Computed values

wurtzite GaN [P63mc, no. 186], pair made of a substitutional Ca impurity at the Ga site and a substitutional B impurity at the Ga site, charge -1, Cs symmetry, local vibrational mode: the 3rd highest of 8 found about its light atoms, mostly of atoms other than the defect's B | PBEsol at r²SCAN's lattice (remark: the structure may be metastable in r2SCAN) | vibrational frequency in the harmonic approximation: 789 cm⁻¹